Computed values

tetragonal SnMgSe2 (space group No. 129); DFT (r2SCAN); formation energy per atom -0.88 eV atom⁻¹